Calculated properties

At the PBEsol level, Cd₃ZnSe₂Te₂ (R3m) shows a bulk modulus of 48 GPa.
According to HSE06, YScSb2 (R-3m) has a theoretical band gap of 0.00 eV.